Simulation summary

delafossite LaCuO2 in R-3m, Lu substituting for La, 1 in 8 by MACE-MPA-0 (machine-learned potential) → ΔE_sub -0.01 eV
InAsS in No. 11, cadmium replacing indium, substituted fraction x = 1/8 by PBEsol (remark: doubtful) → ΔE_sub 0.26 eV
Bi4STe5 in No. 1, tin replacing bismuth (site 4 of 4), substituted fraction x = 1/12 by MACE-MPA-0+D3(BJ) (machine-learned potential) → ΔE_sub -0.07 eV
La4Ni3Bi8 in No. 115, tin replacing bismuth (site 2 of 4), substituted fraction x = 1/16 by r²SCAN → ΔE_sub 0.41 eV
Mg3Cd3S4Te2 in No. 156, arsenic replacing tellurium (next to 3 Cd and 1 Mg), substituted fraction x = 1/8 by r2SCAN+D3(BJ) → ΔE_sub 1.09 eV
Nb3Ir4Zn in No. 123, nickel replacing iridium (next to 4 Ir and 8 Nb), substituted fraction x = 1/16 by SevenNet-0 (machine-learned potential) → ΔE_sub 1.11 eV
Sr2AuZn4Sn3 in No. 21, cadmium replacing zinc (site 2 of 3), substituted fraction x = 1/12 by PET-OMat-S (machine-learned potential) → ΔE_sub 0.10 eV
MgCd2ZnTe4 in Pmm2, Na substituting for Mg, 1 in 4 by r2SCAN+rVV10 → ΔE_sub 1.39 eV
Ga2AlAs3 in Cc, Te substituting for As (site 3 of 3), 1 in 24 by r²SCAN (remark: doubtful) → ΔE_sub 1.30 eV
In4NPAs2 in No. 6, cadmium replacing indium (site 1 of 4), substituted fraction x = 1/16 by PBEsol → ΔE_sub 0.78 eV
Ga6Al2As7Sb in No. 25, selenium replacing arsenic (site 3 of 4), substituted fraction x = 1/14 by r²SCAN → ΔE_sub 0.67 eV
Ba2AgIn3Sn4 in No. 21, gallium replacing tin (site 1 of 3), substituted fraction x = 1/12 by PET-MAD-S 1.6 (machine-learned potential) → ΔE_sub -0.25 eV
wurtsalt ZnZrN2, germanium replacing nitrogen (6-fold site), substituted fraction x = 1/18 by PBEsol → ΔE_sub 3.93 eV
NiSi in No. 59, gold replacing silicon, substituted fraction x = 1/16 by r²SCAN → ΔE_sub 1.34 eV
TaMoS3Te in No. 6, chlorine replacing sulfur (site 1 of 6), substituted fraction x = 1/12 by vdW-DF3-opt2 → ΔE_sub 0.61 eV
MoSi2-type Ti2Pd in No. 139, platinum replacing titanium, substituted fraction x = 1/18 by LDA (remark: doubtful: it includes the strain energy of another functional's geometry) → ΔE_sub -0.39 eV
X1-Lu2SiO5, hydrogen replacing oxygen (site 2 of 5), substituted fraction x = 1/20 by HSE06 → ΔE_sub 6.75 eV
Na2TlInS4 in P2/m, Zn substituting for Tl, 1 in 4 by r²SCAN → ΔE_sub 0.16 eV
Pd2B in No. 58, titanium replacing palladium, substituted fraction x = 1/16 by r²SCAN → ΔE_sub 0.26 eV
Zr5Te4 in No. 87, vanadium replacing zirconium (12-fold site), substituted fraction x = 1/15 by HSE06 → ΔE_sub 0.92 eV
In2Ga2As3Sb in Fmm2, Sn substituting for Sb, 1 in 4 by r2SCAN+rVV10 → ΔE_sub 1.05 eV
Ag3AsS4 in No. 121, selenium replacing sulfur, substituted fraction x = 1/32 by r²SCAN → ΔE_sub 0.14 eV
Au3Ag3Al2 in P-62m, Cu substituting for Au, 1 in 9 by PET-OMAD-S (machine-learned potential) → ΔE_sub 0.43 eV
tetradymite-type Sb2SeTe2, lithium replacing antimony, substituted fraction x = 1/14 by r2SCAN+rVV10 (remark: doubtful) → ΔE_sub -0.90 eV
GaS in No. 166, tellurium replacing gallium, substituted fraction x = 1/14 by HSE06+D3(BJ) (remark: doubtful: it includes the strain energy of another functional's geometry) → ΔE_sub 4.32 eV
Y2Sc2GaN5 in R3m, Mn substituting for Sc (site 2 of 2), 1 in 6 by HSE06 (remark: doubtful: it includes the strain energy of another functional's geometry) → ΔE_sub 4.19 eV
TaCo2Cu in No. 123, scandium replacing tantalum, substituted fraction x = 1/8 by vdW-DF3-opt1 (remark: doubtful: it includes the strain energy of another functional's geometry) → ΔE_sub -0.35 eV
SrRu2SiP in I4mm, Mn substituting for Ru, 1 in 10 by HSE06 (remark: doubtful) → ΔE_sub 1.53 eV
MgCdS2 in P3m1, In substituting for Cd (site 2 of 3), 1 in 9 by PET-OMat-S (machine-learned potential) → ΔE_sub 0.74 eV
Ga3Al2P3Sb2 in No. 160, silicon replacing antimony (next to 4 Ga), substituted fraction x = 1/8 by PBEsol → ΔE_sub 0.12 eV
ScAlN2 in No. 26, mercury replacing aluminum, substituted fraction x = 1/8 by rev-vdW-DF2 (remark: doubtful: it includes the strain energy of another functional's geometry) → ΔE_sub 6.07 eV
Li2ZnGeS4 in Pc, Sn substituting for Ge, 1 in 4 by PBEsol → ΔE_sub 0.04 eV